First-principles data

Calculations on rhombohedral Bi8Se9 (No. 166) with r2SCAN+D3(BJ) yield a volume of 29.8 Å³/atom. With DFT (PBEsol), we obtain for tetragonal CaMgSn2 (No. 123) a density of states within about 0.2 eV of the Fermi energy of 0.431 states/eV per atom.